First-principles data

crystal & symmetry & theory & ΔHf [eV/atom] \\
\hline
AgSbSe & Pnma & DFT-r2SCAN & -0.13 \\